First-principles data

Calculations on Pd2 S3 Se1 (space group No. 7) with r²SCAN+rVV10 yield a mean spacing of the layers of 7.619 Å.
Calculations on Mo3 S5 Se5 Ta2 (space group No. 8) with r²SCAN+D3(BJ) yield a mean spacing of the layers of 6.234 Å.
Calculations on HfPtSe3Te (space group C2/m) with r²SCAN+D3(BJ) yield a mean spacing of the layers of 6.348 Å.
With HSE06+D3, we obtain for In2 Po5 (space group No. 12) a mean spacing of the layers of 6.862 Å.
Calculations on HfTaNb2S8 (space group C2/m) with r²SCAN+D3(BJ) yield a mean spacing of the layers of 5.884 Å.
With r²SCAN+D3(BJ), we obtain for Hf1 Se4 V1 (space group No. 11) a mean spacing of the layers of 6.167 Å.
Calculations on Mo3 Nb1 S8 (space group No. 8) with r²SCAN+D3(BJ) yield a mean spacing of the layers of 6.015 Å.
With r²SCAN+D3(BJ), we obtain for Hf1 Pt2 Se3 Te3 (space group No. 8) a mean spacing of the layers of 6.127 Å.
With r²SCAN+rVV10, we obtain for Ge1 S1 Se1 Sn1 (space group No. 11) a mean spacing of the layers of 11.21 Å.
Calculations on indium tribromide (space group No. 12) with HSE06+D3 yield a mean spacing of the layers of 6.551 Å.
With r²SCAN+D3(BJ), we obtain for Ca1 F12 Sb2 (space group No. 5) a mean spacing of the layers of 9.469 Å.
With HSE06+D3, we obtain for Hf1 S4 Zr1 (space group No. 15) a mean spacing of the layers of 6.018 Å.
With rVV10, we obtain for O1 Sb1 Se1 (space group No. 5) a mean spacing of the layers of 4.212 Å.
Calculations on Hf1 Sc1 Te4 (space group No. 10) with r²SCAN+D3(BJ) yield a mean spacing of the layers of 6.617 Å.
Calculations on Ca1 O4 Sb2 (space group No. 12) with r²SCAN+D3(BJ) yield a mean spacing of the layers of 9.430 Å.
With HSE06+D3, we obtain for WMoSe2Te2 (space group Cm) a mean spacing of the layers of 6.926 Å.